Calculations on Mg₂PtCu (No. 123) with GGA-PBEsol (remark: without LO-TO splitting) yield a highest-frequency Γ mode without LO–TO splitting of 302 1/cm.

Calculations on LiHgBr3 (C2/m) (-1% biaxial strain in the (001) plane) with CHGNet 0.3.0+D3(BJ) (machine-learned potential) (remark: without LO-TO splitting) yield a highest-frequency Γ mode without LO–TO splitting of 237 1/cm.